1. germanium (Fd-3m), CTB on (111), ε_xx = ε_yy = +2% with x and y in the plane, one per 36 Å in a periodic cell: TASK on r2SCAN geometries (remark: not checked against measurements) theoretical reference band gap, defect-free bulk 0.283 eV
2. O vacancy in the near-interface region of crystalline monoclinic HfO2(001) on amorphous SiO2, d = 2.6 Å from interface 2 into the monoclinic HfO2 layer, site with 4 Hf nearest neighbours: HISS (remark: one site in one model; the same calculation in HSE06 missed its lab check) thermodynamic transition level ε(+2/+1) referenced to the valence band maximum of monoclinic HfO2 4.43 eV, thermodynamic transition level ε(+1/0) referenced to the valence band maximum of monoclinic HfO2 4.66 eV
3. the gas-phase reaction AlI3 + HF → AlFI2 + HI: transition-state theory on CCSD(T)//PBE0-D3(BJ) (remark: not checked against measurements; the reactants first form a complex; the barrier from the reactants' complex may be much higher) lg(k′/s⁻¹) at 200 °C and 100 Pa coreactant partial pressure, pseudo-first-order 5.6, lg(k′/s⁻¹) at 300 °C and 100 Pa coreactant partial pressure, pseudo-first-order 5.1, lg(k′/s⁻¹) at 400 °C and 100 Pa coreactant partial pressure, pseudo-first-order 4.9
4. α-quartz silicon(IV) oxide (P3_221), oxygen–silicon divacancy, charge -1, spin 1/2, about C1 symmetry, nucleus: O with 2 Si at 1.60 to 1.65 Å, 2.7 Å from the atom with the most spin: r2SCAN on HSE06 geometries (remark: in a test radical the isotropic part was over 25% off the all-electron value) ¹⁷O isotropic hyperfine coupling constant -7.26 MHz, uniaxial hyperfine constant b of the oxygen-17 nucleus (A∥ = a + 2b) -2.04 MHz
5. isolated Al atom on a suspended pristine 1T-HfSe2 monolayer: r2SCAN+rVV10 (remark: this method missed its lab check) E_bind at the most favourable binding site, free-atom reference, positive when bound 2.27 eV, most favorable site energy measured from bulk aluminum 1.47 eV
6. SiO2/Si(110) stack (structure 2), O atom (bonded to 2 Si at 1.61 to 1.62 Å with an angle of 122°; 3.3 Å from the defect's centre; 0.5 Å into the amorphous SiO2 from the interface) at a Si dangling bond (backed by three Si, a centre of the Pb family) (charge 0; spin moment 1 μB; 2.2 Å into the Si from the interface) in a stack: PBEsol ΔSCF on HSE06 geometries (remark: atoms' shifts narrowly missed their lab check; one small model of the interface) initial-state O 1s CLS vs. the mean line of the defect-free a-SiO2 interior -0.16 eV, total minus initial-state O 1s BE shift, both measured from the mean line inside the amorphous SiO2 with the defect absent -0.91 eV
7. adlayer of IrCp on Ir(111), slab cell with a surface area of 1.03 nm²: rev-vdW-DF2 (remark: a forced packing, past saturation) work function for an areal density of 4.8 adsorbates per nm² 4.05 eV, average Bader charge per adsorbate at a coverage of 4.8 nm⁻² 0.03 e
8. gaseous Si(NC4H8)⁻, triplet, anion of: (pyrrolidino)silicon: ωB97X-D3(BJ) (remark: a ground state's spin is unsure) interatomic distance d(Si-N) 1.805 Å